interstitial Be in amorphous WN, starting positions at the largest voids, after relaxation, mean over sites
functional: DFT (r2SCAN)
remark: a learned potential made the glass
magnetic moment of Be at the saddle point of the lowest-barrier hop: 0.0 μB
dNN(Be) at the saddle point of the lowest-barrier hop: 1.64 Å